First-principles data

cubic ZrPtSi (110) (#216), 4.3 Å film; DFT-PBE; surface formation energy 1.85 J/m2
monoclinic LiAgTa2Te6 (010) (#12), 3.7 Å film; DFT-PBE (remark: doubtful: it includes the strain energy of another functional's geometry); surface formation energy 0.29 J/m2
trigonal titanium aluminide (10-10) (#164), 5.1 Å film; PET-OMat-S (machine-learned potential); surface formation energy 1.34 J/m2
ilmenite-type zinc metastannate (0001), 9.5 Å film; DFT-PBE; surface formation energy 0.34 J/m2
rutile titanium dioxide (100), 4.6 Å film; DFT-PBEsol; surface formation energy 0.78 J/m2 [experimental value: TiO2 (rutile, P42/mnm): mean surface energy 2.2 J/m² (calorimetry)]
tetragonal MgIn3 (100) (#139), 6.9 Å film; DFT-PBE; surface formation energy 0.45 J/m2
NbSiC2 (R3m), (11-20) surface, 6.4 Å film; DFT-PBE (remark: doubtful: it includes the strain energy of another functional's geometry); surface formation energy 1.73 J/m2
tetragonal HfPdBi (110) (#107), 9.6 Å film; rev-vdW-DF2; surface formation energy 1.17 J/m2
ScAlN2 (P3m1), (11-20) surface, 5.0 Å film; DFT-PBEsol (remark: doubtful: it includes the strain energy of another functional's geometry); surface formation energy 1.70 J/m2
orthorhombic CdZn2O3 (010) (#44), 20.4 Å film; SevenNet-0 (machine-learned potential); surface formation energy 0.80 J/m2
trigonal MnHgSSe (11-20) (#156), 6.2 Å film; SevenNet-0 (machine-learned potential); surface formation energy 0.27 J/m2
monoclinic Bi3SbS2Te4 (010) (#8), 4.2 Å film; PBE+D4 (remark: doubtful: it includes the strain energy of another functional's geometry); surface formation energy 0.44 J/m2
orthorhombic Fe5Ni (010) (#65), 7.8 Å film; DFT-PBEsol; surface formation energy 2.75 J/m2
monoclinic Si2CGe (010) (#8), 3.4 Å film; PET-OMAD-S (machine-learned potential); surface formation energy 0.99 J/m2
orthorhombic NbPS (001) (#71), 6.0 Å film; DFT (LDA) (remark: doubtful: it includes the strain energy of another functional's geometry); surface formation energy 1.73 J/m2
alpha-quartz germanium dioxide (0001), 5.8 Å film; PBE+D3(BJ) (remark: doubtful: it includes the strain energy of another functional's geometry); surface formation energy 1.68 J/m2
trigonal GaBNSb (11-20) (#156), 6.9 Å film; vdW-DF-cx (remark: doubtful: it includes the strain energy of another functional's geometry); surface formation energy 0.38 J/m2
monoclinic NbMo (100) (#10), 6.5 Å film; DFT-PBE (remark: doubtful: it includes the strain energy of another functional's geometry); surface formation energy 2.89 J/m2
trigonal Mg2AsI (11-20) (#156), 8.2 Å film; PET-OMat-S (machine-learned potential); surface formation energy 0.40 J/m2
gamma′-Cu3Al (100), 6.4 Å film; DFT-r2SCAN (remark: doubtful: it includes the strain energy of another functional's geometry); surface formation energy 1.53 J/m2
hexagonal CuZn3 (0001) (#194), 6.4 Å film; PET-OMAD-S (machine-learned potential); surface formation energy 1.04 J/m2
monoclinic KVSe2 (001) (#15), 5.2 Å film; optB88-vdW; surface formation energy 0.79 J/m2
monoclinic Ga2AlAs2Sb (010) (#8), 6.3 Å film; DFT-PBE; surface formation energy 0.58 J/m2
tetragonal cupric oxide (101) (#131), 5.1 Å film; PW91 (remark: doubtful: it includes the strain energy of another functional's geometry); surface formation energy 0.51 J/m2
L11 NiCu (11-20) (#166), 7.4 Å film; CHGNet 0.3.0 (machine-learned potential); surface formation energy 1.59 J/m2
tetragonal Co2Cu (110) (#139), 9.0 Å film; PET-OMat-S (machine-learned potential); surface formation energy 2.19 J/m2
trigonal AuCuSn2 (11-20) (#164), 6.5 Å film; PET-OMat-S (machine-learned potential); surface formation energy 0.68 J/m2
orthorhombic Zn3SSe2 (100) (#36), 5.9 Å film; PBE+D3(BJ) (remark: doubtful: it includes the strain energy of another functional's geometry); surface formation energy 0.63 J/m2
orthorhombic hafnium oxide (001) (#61), 10.1 Å film; DFT-r2SCAN; surface formation energy 1.97 J/m2
face-centered cubic titanium (110), 11.5 Å film; MACE-MPA-0 (machine-learned potential); surface formation energy 1.89 J/m2 [experimental value: Ti (phase not stated): mean surface energy 1.69 J/m² (at melting point)]
rock-salt sodium fluoride (001), 11.6 Å film; DFT-PBEsol; surface formation energy 0.29 J/m2
CuPt-ordered InAlP2 (R3m), (11-20) surface, 8.1 Å film; DFT-PBE; surface formation energy 0.66 J/m2